DFT results

With r2SCAN molecular dynamics, we obtain for one impact of a neutral 25 eV Ar atom on α-quartz SiO2(0001), 9.7 geminal silanols/nm², after OH → Cl exchange of 6.3 per nm² (perpendicular incidence, path 1.52 Å from Cl lying 0.7 Å above the top and 1.33 Å from O lying 2.2 Å below the top, slab temperature 0 K) (remark: one trajectory, not a mean) a final E_k(remaining atoms) at t = 593 fs of 3.10 eV, an end-of-run PE gain (after 593 fs) of 3.64 eV and an accumulated damping loss E_damp to the surrounding solid at the last time step (t = 593 fs) of 16.97 eV.
With r2SCAN on HSE06 geometries, we obtain for the C-Y pair (C_O–Y_Hf) in ferroelectric orthorhombic HfO2 (charge 0, spin 1/2, on the O site with 4 Hf at a mean 2.18 Å, about C1 symmetry, nucleus: C with 1 O at 1.44 Å, 3 Hf at 2.21 to 2.38 Å and 1 Y at 2.59 Å, part of the defect and with the most spin) (remark: the electron may be partly the host's own; in a test radical the isotropic part was over 25% off the all-electron value) a ¹³C Fermi contact term a of 121 MHz and a dipolar ¹³C hyperfine coupling constant T (A∥ = a_iso + 2T) of 66.6 MHz.